First-principles data

Li6FeBr6Cl2 in I4/mmm by r²SCAN+U -> E_hull 15 meV/atom, density ρ 3.44 g/cc
Ta4Nb5Rh in P4/mmm by r2SCAN -> rigidity modulus 47.1 GPa, Young's modulus (Y) 131 GPa, negative ratio of transverse to axial strain 0.39, density ρ 12.2 g/cc, bulk modulus (K) 198 GPa, universal anisotropic index 0.11
NbHTeSe in R3m by r²SCAN+rVV10 -> Bader partial charge averaged over Nb sites 1.55 e, Bader partial charge averaged over H sites -0.46 e, Bader partial charge averaged over Te sites -0.39 e, Bader partial charge averaged over Se sites -0.70 e
Zn₁₂Er in #139 by r2SCAN -> reflectivity at 450 nm 72 %, reflectivity at 550 nm 66 %, reflectivity at 633 nm 61 %, reflectivity at 650 nm 60 %
La2Pt5Al3 in Ibam by r2SCAN -> ε_2 at 3 eV excluding the intraband (Drude) term 11, ε_2 at 5 eV excluding the intraband (Drude) term 8.0
VNiTlBr₆ in #5 by r²SCAN+U+rVV10 -> effective mass of electrons at an angle of 2° to the normal of the (100) plane 6.5 m_0, conduction-band effective mass along b 48 m_0
NiTl₂Br₅ in #107 by r²SCAN+U+rVV10 -> E_hull 136 meV/atom, density ρ 5.80 g/cc, formation energy per atom including spin-orbit coupling -0.585 eV per atom
EuGeS₃ in #2 by r²SCAN+rVV10 -> saturation magnetization 0.66 T
Cr₂Mo₃V₇ in #139 by r2SCAN -> N(E_F) 0.97 per eV per atom
Ba3Mo2O8 in C2 by r²SCAN+U -> largest on-site spin moment (sphere-integrated) 0.42 μ_B, E(best non-AM order) − E(best AM order) -0.7 meV per magnetic atom
In₄SbTe₃ in #139, 121Sb Mössbauer resonance by r²SCAN+rVV10 -> isomer shift (IS) at the Sb site relative to InSb -0.73 mm/s
Rb₃BrCl₆ in #55 by r²SCAN+rVV10 -> ΔE_f -1.42 eV per atom
Sn₂Ni₂Ce in #139 by r2SCAN -> plasma frequency ω_p 3.61 eV, root-mean-square Fermi velocity 3.52 ×10⁵ m/s, electrical resistivity times electron MFP 14.9 ×10⁻¹⁶ Ω m², plasma frequency along the direction where it is lowest 3.29 eV, largest principal value of ω_p 3.76 eV, ρλ along the most favorable axis 14.1 ×10⁻¹⁶ Ω m²
Ir₆Co₅V in #71 by r2SCAN -> 3d orbital population per V atom (occupied states) 3.9, barycentre of the filled part of the V 3d band referenced to the Fermi energy -2.69 eV, 3d orbital population per Co atom (occupied states) 7.6, barycentre of the filled part of the Co 3d band referenced to the Fermi energy -2.75 eV, 5d orbital population per Ir atom (occupied states) 8.0, barycentre of the filled part of the Ir 5d band referenced to the Fermi energy -3.55 eV
RuSrP in #129 by r²SCAN+rVV10 -> 4d orbital population per Ru atom (occupied states) 7.6, barycentre of the filled part of the Ru 4d band referenced to the Fermi energy -2.86 eV, 3p orbital population per P atom (occupied states) 3.8, barycentre of the filled part of the P 3p band referenced to the Fermi energy -4.31 eV
AuPt₂Ca₃ in #123 by r2SCAN -> real part of the dielectric function at 633 nm -15, imaginary part of the dielectric function at 633 nm 13
In3AsS3 in Cm by HSE06 -> calculated smallest direct gap 1.31 eV, bandgap calculated with spin–orbit coupling (SOC) 1.25 eV
RuCrVGe in #216 by r2SCAN -> 4s orbital population per Ge atom (occupied states) 1.3, barycentre of the filled part of the Ge 4s band referenced to the Fermi energy -10.43 eV, 4p orbital population per Ge atom (occupied states) 3.0, barycentre of the filled part of the Ge 4p band referenced to the Fermi energy -4.80 eV
Cu₈Se₃S₃ in #166 by r2SCAN -> nearest-neighbour Cu–S distance 2.22 Å, nearest-neighbour Cu–Se distance 2.45 Å
Zr₃O₃N₂ in #63 by r²SCAN shifted to the HSE06 gap -> n(0) 2.25, high-frequency dielectric constant ε_∞ 5.05, n at 589 nm 2.32, optical birefringence (λ → ∞) 0.154, birefringence (λ = 589 nm) 0.189, Abbe value 23
In₃La₂Ge₂ in #12 by r2SCAN -> lightness in the CIE L*a*b* color space 81, CIELAB red-green coordinate a* 0.00, b* value 3, CIELAB chroma 3
Zn₄IrRh₅ in #123 by r2SCAN -> 4d-projected local density of states at the Fermi level per eV per rhodium atom 0.72, 5d-projected local density of states at the Fermi level per eV per iridium atom 1.07, 3d-projected local density of states at the Fermi level per eV per zinc atom 0.018
C₆HN₂OS₄ in #43 by r²SCAN+rVV10 -> width of the photon-energy range with hyperbolic dispersion 0.06 eV, ⟨ε_2^inter⟩ (800–2500 nm) 0.70
vanadium(III) phosphate in #62 by r²SCAN+U -> separation of the two highest valence bands in the VBM spin channel 0.00 eV